formula & space group & method & result \\
\hline
cubic Ga$_{2}$Ce$_{6}$ON & Fm-3m & MACE-MPA-0 (machine-learned potential) & shear modulus (Hill average) 31.75 GPa; Young's modulus (Hill average) 82.94 GPa; highest zone-centre vibration of the computed cell 373.0 cm⁻¹; energy of mixing from Ce3GaN and Ce3GaO in the Pm-3m structure -1.796 meV/atom; Poisson's ratio (Hill average) 0.306; longitudinal speed of sound in a polycrystal 3.928 km/s \\
Cu2AlGaCl8 & C2 & PET-OMat-S (machine-learned potential) & shear modulus (Hill average) 5.21 GPa; Young's modulus (Hill average) 12.25 GPa; highest zone-centre vibration of the computed cell 471.7 cm⁻¹; energy of mixing from CuGaCl4 and CuAlCl4 in the I-4 structure 0.004 meV/atom; Poisson's ratio (Hill average) 0.175; longitudinal speed of sound in a polycrystal 2.282 km/s \\
monoclinic Bi$_{3}$SbO$_{4}$F$_{4}$ & Cm & SevenNet-0+D3(BJ) (machine-learned potential) & shear modulus (Hill average) 32.94 GPa; Young's modulus (Hill average) 80.68 GPa; Poisson's ratio (Hill average) 0.225 \\
trigonal Hf$_{2}$TiS$_{4}$Se$_{2}$ & P-3m1 & rVV10 & shear modulus (Hill average) 24.12 GPa; Young's modulus (Hill average) 59.89 GPa; elastic constant C11 123.4 GPa; elastic constant C12 27.76 GPa; elastic constant C13 12.17 GPa; elastic constant C33 44.05 GPa \\
WCrSi2C4 & P3m1 & SevenNet-0 (machine-learned potential) & shear modulus (Hill average) 29.20 GPa; Young's modulus (Hill average) 83.74 GPa; elastic constant C11 274.3 GPa; elastic constant C12 136.5 GPa; elastic constant C13 194.9 GPa; elastic constant C33 351.7 GPa \\
trigonal BiLiF$_{6}$ & P312 & DFT-r2SCAN & shear modulus (Hill average) 19.40 GPa; Young's modulus (Hill average) 47.72 GPa; elastic constant C11 51.29 GPa; elastic constant C12 15.66 GPa; elastic constant C13 16.54 GPa \\
MgSO4 & Cmcm & DFT-PBEsol & shear modulus (Hill average) 52.08 GPa; Young's modulus (Hill average) 126.3 GPa; highest zone-centre vibration of the computed cell 1224 cm⁻¹; Poisson's ratio (Hill average) 0.213; longitudinal speed of sound in a polycrystal 6.879 km/s; transverse speed of sound in a polycrystal 4.155 km/s \\
orthorhombic B$_{3}$P$_{2}$N & Cmcm & vdW-DF3-opt1 & shear modulus (Hill average) 57.88 GPa; Young's modulus (Hill average) 142.6 GPa; highest zone-centre vibration of the computed cell 1213 cm⁻¹; Poisson's ratio (Hill average) 0.232 \\